Ru-decorated Σ3 (112)[1-10] coherent twin boundary of bcc W, W-site substitution, solute areal density 1.36 nm⁻² by r²SCAN + Landauer transport (remark: this method missed its lab check on pure metals' clean boundaries; the functionals differ widely on the added resistance; may not be converged) => change in specific resistance relative to the clean grain boundary 0.014 fΩ m², specific resistance (resistance × area) 1.01 fΩ m², mean electron reflection probability 45.8 %, Landauer conductance per unit cross-sectional area 0.4542 ×10¹⁵ S/m²
B solute at the Σ9 (114)[1-10] STGB in fcc Rh, interstitial segregant, 0.82 atoms/nm² of boundary by LAK + Landauer transport (remark: the same calculation in r2SCAN missed its lab check on pure metals' clean boundaries; may not be converged) => change in specific resistance relative to the clean grain boundary 0.022 fΩ m², specific resistance (resistance × area) 0.421 fΩ m², mean electron reflection probability 50.2 %, Landauer conductance per unit cross-sectional area 1.192 ×10¹⁵ S/m²
Ta at the Σ9 (221)[1-10] symmetric tilt grain boundary in fcc Ir, substituting for Ir, 1.13 solute atoms per nm² by PBEsol + Landauer transport (remark: the same calculation in r2SCAN missed its lab check on pure metals' clean boundaries; may not be converged) => change in specific resistance relative to the clean grain boundary 0.058 fΩ m², specific resistance (resistance × area) 0.669 fΩ m², mean electron reflection probability 56.9 %, Landauer conductance per unit cross-sectional area 0.8514 ×10¹⁵ S/m²
Sn substituting for Al at the Σ5 (310)[001] symmetric tilt grain boundary in θ-CuAl2, solute coverage of 2.2 nm⁻² by PBEsol + Landauer transport (remark: the same calculation in r2SCAN missed its lab check on pure metals' clean boundaries; may include another fault beside the boundary; may not be converged) => change in specific resistance relative to the clean grain boundary 0.057 fΩ m², specific resistance (resistance × area) 0.504 fΩ m², mean electron reflection probability 32.5 %, Landauer conductance per unit cross-sectional area 0.6453 ×10¹⁵ S/m²
Ni at the (20-21)[1-210] symmetric tilt grain boundary in hcp Ru, substituting for Ru, 1.39 solute atoms per nm² by r²SCAN + Landauer transport (remark: this method missed its lab check on pure metals' clean boundaries; may not be converged) => change in specific resistance relative to the clean grain boundary 0.031 fΩ m², specific resistance (resistance × area) 0.497 fΩ m², mean electron reflection probability 42.8 %, Landauer conductance per unit cross-sectional area 0.8605 ×10¹⁵ S/m²
Mg at the Σ9 (114)[1-10] symmetric tilt grain boundary in fcc Cu, substituting for Cu, 0.92 solute atoms per nm² by r²SCAN + Landauer transport (remark: this method missed its lab check on pure metals' clean boundaries; a lower structure may exist; may not be converged) => change in specific resistance relative to the clean grain boundary 0.007 fΩ m², specific resistance (resistance × area) 0.125 fΩ m², mean electron reflection probability 12.4 %, Landauer conductance per unit cross-sectional area 0.9924 ×10¹⁵ S/m²
Ni_Ru at the Σ5(210)[001] STGB in RuAl (CsCl structure), solute coverage of 0.84 nm⁻² by LAK + Landauer transport (remark: the same calculation in r2SCAN missed its lab check on pure metals' clean boundaries; the solute hardly binds there; the solute's site lies off the boundary plane; may not be converged) => change in specific resistance relative to the clean grain boundary 0.14 fΩ m², specific resistance (resistance × area) 2.09 fΩ m², mean electron reflection probability 73.5 %, Landauer conductance per unit cross-sectional area 0.3523 ×10¹⁵ S/m²
F solute at the fcc Al Σ3 (112)[1-10] STGB, Al-site substitution, solute areal density 1.28 nm⁻² by LAK + Landauer transport (remark: the same calculation in r2SCAN missed its lab check on pure metals' clean boundaries; may not be converged) => change in specific resistance relative to the clean grain boundary 0.080 fΩ m², specific resistance (resistance × area) 0.430 fΩ m², mean electron reflection probability 37.4 %, Landauer conductance per unit cross-sectional area 0.8689 ×10¹⁵ S/m²
Ta occupying Si sites at the (113) twin plane in C54 TiSi₂, 1.4 solute atoms per nm², with a the shortest axis and c the longest by LAK + Landauer transport (remark: the same calculation in r2SCAN missed its lab check on pure metals' clean boundaries; may not be converged) => change in specific resistance relative to the clean grain boundary 0.050 fΩ m², specific resistance (resistance × area) 1.71 fΩ m², mean electron reflection probability 50.9 %, Landauer conductance per unit cross-sectional area 0.2970 ×10¹⁵ S/m²